Computed values

Task: estimate the MACE-MPA-0 (machine-learned potential) result for ScInO3 (space group R3c).
Answer: bulk modulus 162 GPa